Computed values

r²SCAN+SOC predicts that tetragonal Cu2MnSb (space group #123) has an orbital magnetic moment of manganese with spins along c of 0.023 μ_B and an orbital moment μL of Mn for spins parallel to the a axis of 0.016 μ_B.
r²SCAN+SOC gives tetragonal Co3IrGa4 (space group #139) a magnetocrystalline anisotropy K of -2.06 MJ/m³ and a MAE of -0.42 meV per magnetic atom.